Computed values

compound & case & functional & remark & ²⁹Si Fermi contact term [MHz] & axial spin-dipolar term b of the ²⁹Si A-tensor (A∥ = a$_{iso}$ + 2b) [MHz] \\
\hline
elemental silicon (Si) & $\mathrm{Pt_{Si}}$, charge +1, spin 1/2, about C3v symmetry, nucleus: Si with 4 Si at 2.36 Å, 9.81 Å from the atom with the most spin, mean of 3 alike & r2SCAN on HSE06 geometries & rough, as it's sensitive to the k-mesh; the isotropic part lacks core polarization & -4.00 & -1.23 \\